Computed values

grain boundary diffusion of N along the Σ7 (321)[$\bar{1}$11] symmetric tilt boundary in fcc Rh; r2SCAN (remark: this method missed its lab check); energy of the substitutional N above the most stable state of N there 0.65 eV; energy of the interstitial N above the most stable state of N there 0.00 eV
Co(0001) with its terrace covered by 1.2 I per nm², etch step *CoI + *I → CoI2(g) (the Co is an adatom, and takes I from the terrace), 0.84 nm² supercell; RPBE//r2SCAN+rVV10 (remark: not checked against measurements; the open-shell product is less sure); overall barrier (largest rise from any state to a later one, desorption included) 2.39 eV
BCl$_{3}$ + SiHCl$_{3}$ → BCl$_{2}$SiCl$_{3}$ + HCl (silylation, gas phase); ωB97X-D3(BJ); B-Cl distance (reacting bond in the first reactant) 1.74 Å; B-Cl Mayer bond order (reacting bond in the first reactant) 1.33; Hirshfeld charge on the B in the first reactant 0.16 e; H-Si distance (reacting bond in the second reactant) 1.47 Å; H-Si Mayer bond order (reacting bond in the second reactant) 0.94
surface reaction Cp_ad → cyclo[CCHCHCHCH]_ad + H_ad on CoAl(110) terminated by Al and Co; optB88-vdW//rev-vdW-DF2 (remark: not checked against measurements); reaction energy (each species adsorbed separately) 0.15 eV
low-density amorphous structure of InGaZnO$_{4}$ at 5.24 grams per cubic centimetre, O atom (bonded to 4 In; 2.92 Å from the defect) at an O vacancy (charge +2; the missing O was bonded to 2 In and 1 Ga; nearest metals In at 2.4 Å, Ga at 2.5 Å, In at 2.6 Å, Ga at 3.2 Å and In at 3.4 Å); r2SCAN (remark: not checked against measurements; a learned potential made the glass; without the cell's charged background, about 0.2 eV higher per unit of positive charge; with the core hole its sign may differ); initial-state O 1s binding-energy shift (relative to its element's mean in the defect-free film) 0.29 eV; initial-state O 1s binding-energy shift (relative to the same atom without the defect) 0.28 eV
OH adsorbed on Al-terminated γ-TiAl(110), supercell area of 1.37 nm²; rev-vdW-DF2 (remark: not checked against measurements; the surface itself rearranges); mean formation energy per adsorbate (15.3 per nm², against H2O(g) and H2(g)) -1.46 eV; mean formation energy per adsorbate (17.5 per nm², against H2O(g) and H2(g)) -1.41 eV; mean formation energy per adsorbate (18.3 per nm², against H2O(g) and H2(g)) -1.34 eV
Ir (space group Fm$\bar{3}$m, cubic), freestanding nanowire (growth direction [111], diameter 0.44 nm), periodic cell containing 7 atoms; PBEsol on rescaled r2SCAN geometries (remark: not checked against measurements); excess energy over the bulk crystal (0 K) 3.023 eV/atom; excess energy per nominal surface area (0 K) 3.74 J/m²
α-Al2O3 (space group R-3c), interstitial Au, net spin 1 μB at charge 0 and 0 μB at charge -1; DD-r2SCAN (remark: one charge is never the lowest (negative U)); mass-weighted displacement ΔQ between the charge states (0/-1) 5.85 amu^½ Å; largest displacement of an atom between the charge states (0/-1) 0.65 Å
P21/c Hf$_{0.5}$Zr$_{0.5}$O$_{2}$ with 18.8% of the cations replaced by Gd, charge-balanced by O vacancies at 4.69% site concentration, zero pressure, one Hf$_{13}$Zr$_{13}$Gd$_{6}$O$_{61}$ SQS; r2SCAN (remark: not checked against measurements; the polar phase is strongly distorted; a more distorted form of the stress-free polar phase is lower); energy relative to the polar Pca21 phase -20.3 meV per formula unit
m-HfO$_{2}$ (011) slab in vacuum (P21/c, 16 cation layers), before adsorption; one-shot HSE06 on r2SCAN+rVV10 orbitals and geometries (remark: not checked against measurements; the k-mesh can miss a band edge); electron affinity (from the bulk band edge, mean of both faces) 1.33 eV
gaseous BMe2(PH3), name: dimethyl(phosphine)boron; ωB97M-V without VV10//ωB97X-D3(BJ); dipole moment 2.16 D
V_O–N complex near the a-Al$_{2}$O$_{3}$/a-InGa$_{3}$Zn$_{2}$O$_{8}$ interface, a-Al$_{2}$O$_{3}$ side of interface 1, d = 0.7 Å; r2SCAN (remark: one site in one model; includes a wider rearrangement of the stack; not checked against measurements); binding energy (positive if bound) relative to a free N atom (charge +1 before and after) 4.72 eV
NH-covered TiN(111) with one group on every site that the next nitrogen layer would occupy, MoCl5 adsorbed, 0.93 nm² periodic slab, gas held at 10 Pa; transition-state theory on optB88-vdW//r2SCAN+rVV10 (remark: not checked against measurements; crowded by its periodic images; the adsorbed molecule is an ion); log10 of the equilibrium fractional coverage by the intact molecule, ignoring reactions (250 °C) 0.0
one Al atom on free-standing single-layer 1T-PtSe$_{2}$ with one Pt atom removed; RPBE on r2SCAN+rVV10 geometries (remark: the same calculation in r2SCAN+rVV10 missed its lab check; a much deeper state that heals the lattice may be missing; a lower state that displaces an atom of the sheet isn't counted); binding energy (at its deepest site, against the free atom, positive if bound) 3.93 eV; energy relative to an adatom on the pristine sheet (at its deepest site) -2.49 eV
hydroxyl-terminated MgO(111) with 13.1 bridging OH groups per square nanometer, Cl atom (in Cl3Hf; bonded to Hf; accepting an H bond from O; one of 3 alike) of the adsorbed product of the step O-H* + HfCl4 → O-HfCl3* + HCl, surface coverage 1.09 nm⁻²; HSE06 ΔSCF on r2SCAN+rVV10 geometries (remark: not checked against measurements; the product may have lower forms); core-level Cl 2p3/2 binding-energy shift (relative to Cl bonded to Hf in gaseous HfCl4) -4.86 eV
clean Ni(111) surface after uptake of 6.4 S atoms/nm², removal of one surface atom as Ni(g), 0.62 nm² supercell; RPBE//r2SCAN+rVV10 (remark: not checked against measurements; an upper bound; its electronic state is in doubt); removal energy (at the easiest site found, with any ligands taken from the surface) 4.77 eV
GeSi3 (space group P-4m2), Pd on Ge's site, an ordered alloy; r2SCAN with HSE06 band edges (remark: less sure for a partly filled d or f shell; a charge may not be stable; this method missed its lab check); transition level above valence band (0/-1) 0.88 eV; transition level below conduction band (0/-1) 0.05 eV
dried a-SiO$_{2}$ substrate with strained Si exposed at the surface and free OH at 1.4 groups/nm², reaction Ge2H6 → GeH2(GeH3)* + H* (opening one of the surface's Si-O bonds), 1.45 nm² periodic slab, gas held at 10 Pa; transition-state theory on rev-vdW-DF2//r2SCAN+rVV10 (remark: this method missed its lab check on sticking probabilities; one patch of a glass that a learned potential made; the product can fall back, so it assumes a further step that takes 1 s; the slab has a lower form); log10 of the net rate per site in s⁻¹, ignoring competing reactions (150 °C) -3.5; log10 of the net rate per site in s⁻¹, ignoring competing reactions (250 °C) -4.9; log10 of the net rate per site in s⁻¹, ignoring competing reactions (350 °C) -6.2; log10 of the net rate per site in s⁻¹, ignoring competing reactions (450 °C) -7.1
Mo (space group Im$\bar{3}$m, cubic), aluminum on a molybdenum site at a coherent twin boundary (CTB) on (112); r2SCAN; Bader charge of Al (on the site nearest the fault plane) 1.00 e; distance from Al to its nearest atom (on the site nearest the fault plane) 2.753 Å; Bader charge of Al (far from the fault) 1.02 e; distance from Al to its nearest atom (far from the fault) 2.754 Å; relaxation volume (far from the fault) -1.2 Å³
wz-AlN:Zn,Ta with 16.7% Zn and 8.33% Ta as percentages of all cation sites, zero pressure, one Al$_{36}$Zn$_{8}$Ta$_{4}$N$_{48}$ SQS; LDA (remark: the same calculation in r2SCAN+rVV10 missed its lab check); optical permittivity perpendicular to c 5.20; optical permittivity along c 5.53
the gas-phase reaction RuO4 + Si(OOH)(OSiH3)3 → RuO3(OOSi(OSiH3)3)(OH), second reactant: a molecular model of a hydroperoxide; surface modeled: silica; transition-state theory with Eckart tunneling on ωB97M-V//ωB97X-D3(BJ) (remark: not checked against measurements); log10 of the rate constant in cm³ molecule⁻¹ s⁻¹ (100 °C, high-pressure limit) -29.8; log10 of the rate constant in cm³ molecule⁻¹ s⁻¹ (200 °C, high-pressure limit) -26.8; log10 of the rate constant in cm³ molecule⁻¹ s⁻¹ (300 °C, high-pressure limit) -24.9; log10 of the rate constant in cm³ molecule⁻¹ s⁻¹ (400 °C, high-pressure limit) -23.5
wurtzite-structure AlN with 33.3% of its cation sites occupied by Sc, (0001) film, biaxial strain ε = +1%, one quasi-random cation arrangement in an Al$_{32}$Sc$_{16}$N$_{48}$ cell; PBEsol (remark: not checked against measurements); lattice constant a 3.301 Å; lattice constant c 4.900 Å
Ti_W-V_S defect pair in a free-standing 2H-WS$_{2}$ monolayer; HSE06 (remark: such sites, shapes and spins missed their lab check); Bader charge of the Ti atom (charge -1) 1.65 e; net spin moment (charge -2) 0.0 μB; distance from the Ti atom to its nearest neighbour, S (charge -2) 2.38 Å; Bader charge of the Ti atom (charge -2) 1.63 e
the product complex of the gas-phase ligand exchange AlH(CH3)2 + Zn(C2H5)2 → Al(C2H5)(CH3)2 + ZnH(C2H5), singlet; ωB97X-D3(BJ); Al-H distance (bond that the reaction breaks) 1.79 Å; Al-H Mayer bond order (bond that the reaction breaks) 0.34; Zn-C distance (bond that the reaction breaks) 3.57 Å; Zn-C Mayer bond order (bond that the reaction breaks) 0.00; Al-C distance (bond that the reaction forms) 1.96 Å; Al-C Mayer bond order (bond that the reaction forms) 1.02